[rev-vdW-DF2] tetragonal Ge3O8Sn5 in P4mm: hole effective mass (harmonic mean over directions) = 2.134 m_e
[GGA-PBEsol] rhombohedral Bi2O6PdSr in R3 (remark: doubtful: two programs disagree under PBEsol): hole effective mass (harmonic mean over directions) = 3.539 m_e
[GGA-PBEsol] orthorhombic Ge2Pt3SiTi3 in Imm2: hole effective mass (harmonic mean over directions) = 0.684 m_e
[DFT-LDA] Al5Sb3As2 in C2: hole effective mass (harmonic mean over directions) = 0.204 m_e
[r²SCAN] trigonal Ag2BaC2O6 in P-3, same cell size and shape as PbAg2C2O6 (remark: doubtful): hole effective mass (harmonic mean over directions) = 2.719 m_e
[mTASK] orthorhombic As2K2Si in Ibam (remark: doubtful): hole effective mass (harmonic mean over directions) = 1.252 m_e
[r²SCAN] tetragonal CuGaO3SSr2 in P4/nmm, sheared by +3.6% between the [001] and [110] axes: hole effective mass (harmonic mean over directions) = 1.071 m_e, energy relative to the unstrained structure = 3.474 meV per atom, shear stress σs = 2.144 GPa
[DFT-LDA] triclinic BrCl2I in P-1: hole effective mass (harmonic mean over directions) = 2.227 m_e